Computed values

Task: estimate the r2SCAN result for Pd5Au2Cu (I4/mmm) (+2.25% uniaxial strain along [100]).
Answer: D(E) averaged from about 0.2 eV below to about 0.2 eV above E_F 0.936 states/eV per atom, energy difference ΔE with respect to the unstrained lattice 2.983 meV/atom and σ (uniaxial, tension positive) 2.566 GPa

Q: What does HSEsol+SOC give for tetragonal ZrInAl2 (P4/mmm, no. 123)?
A: The D(E) averaged from about 0.2 eV below to about 0.2 eV above E_F is 0.464 states/eV per atom, the VRH shear modulus G is 50.71 GPa, the aggregate Young's modulus Y (VRH) is 131.0 GPa, the elastic stiffness coefficient c11 is 154.7 GPa, the elastic stiffness coefficient c12 is 100.7 GPa and the elastic stiffness coefficient c13 is 61.27 GPa.

Task: estimate the rMS-RPBEl result for monoclinic SrMg5Sn2O (Cm, no. 8).
Answer: D(E) averaged from about 0.2 eV below to about 0.2 eV above E_F 0.304 states/eV per atom

Q: What does r2SCAN give for Zn3N2 (I4/mmm) (on the lattice of Mn3N2)?
A: The D(E) averaged from about 0.2 eV below to about 0.2 eV above E_F is 0.240 states/eV per atom.

Task: estimate the r²SCAN-L result for monoclinic AuAg2Se2 (C2/m, no. 12) (in the unit cell of AuAg2S2).
Answer: D(E) averaged from about 0.2 eV below to about 0.2 eV above E_F 0.430 states/eV per atom

Task: estimate the LDA result for cubic ordered Zr0.5Ti0.5Co (Fm-3m, no. 225) (-0.8% (111) biaxial strain).
Answer: D(E) averaged from about 0.2 eV below to about 0.2 eV above E_F 1.327 states/eV per atom, average band velocity magnitude at E_F 3.154 10⁵ m/s and largest atomic spin magnetic moment 0.000 μB

Task: estimate the r2SCAN result for monoclinic Pd2Cd (C2/m, no. 12) (in the unit cell of Pd2In).
Answer: D(E) averaged from about 0.2 eV below to about 0.2 eV above E_F 0.372 states/eV per atom, VRH shear modulus G 40.81 GPa, aggregate Young's modulus Y (VRH) 110.8 GPa, polycrystalline Poisson's ratio ν (Hill average) 0.358, longitudinal wave speed c_L in a polycrystal 4.107 km/s and polycrystalline shear wave velocity 1.933 km/s

Task: estimate the rVV10 result for 3R-tantalum(IV) selenide (at 2 GPa).
Answer: D(E) averaged from about 0.2 eV below to about 0.2 eV above E_F 0.832 states/eV per atom and average band velocity magnitude at E_F 2.625 10⁵ m/s

Q: What does HSE06 give for FePtAl (P63/mmc)?
A: The D(E) averaged from about 0.2 eV below to about 0.2 eV above E_F is 0.248 states/eV per atom, the spin polarization around the Fermi energy is -8.61 % and the largest atomic spin magnetic moment is 3.312 μB.

Task: estimate the TM result for tetragonal UIrGa5 (P4/mmm, no. 123).
Answer: D(E) averaged from about 0.2 eV below to about 0.2 eV above E_F 0.500 states/eV per atom

Q: What does r2SCAN give for rhombohedral Hf2In2C (R-3m, no. 166) (+3% (0001) biaxial strain)?
A: The D(E) averaged from about 0.2 eV below to about 0.2 eV above E_F is 0.333 states/eV per atom, the energy difference ΔE with respect to the unstrained lattice is 26.34 meV/atom and the mean in-plane stress σ_∥ (positive = tensile) is 6.864 GPa.

Q: What does r2SCAN give for tetragonal Ti5ZnSi2 (I4/mmm, no. 139)?
A: The D(E) averaged from about 0.2 eV below to about 0.2 eV above E_F is 0.903 states/eV per atom.